First-principles data

## monoclinic MgS₂C₂N₂ [Pm]
HSE results
theoretical energy gap: 3.03 eV